Computed values

[DD-PBE0 on HSE06 geometries] HfZrO₄ (space group Pc), Al replacing Hf, polar orthorhombic phase, alternating Hf/Zr (001) layers, charge state 0, S = 1/2, approximately C1 symmetry (remark: a lower, rearranged state exists): net unpaired spin on all aluminum atoms combined = -0.01 electrons, net unpaired spin on all hafnium atoms combined = -0.01 electrons, net unpaired spin on all oxygen atoms combined = 1.03 electrons, net unpaired spin on all zirconium atoms combined = -0.01 electrons
[LAK on r2SCAN geometries] amorphous InGaZnO4 (cooled at 270 K/ps), O atom (bonded to 1 In, 1 Ga and 2 Zn; 3.30 Å from the defect) at interstitial H (charge -1; as H on metal; nearest metals Ga at 1.7 Å, Zn at 1.8 Å, Zn at 2.6 Å, In at 3.0 Å and Ga at 3.1 Å) (remark: such values missed their lab check; a learned potential made the glass; usually not the lowest form at this charge): ¹⁷O quadrupole coupling C_Q (eQV_zz/h) = -1.94 MHz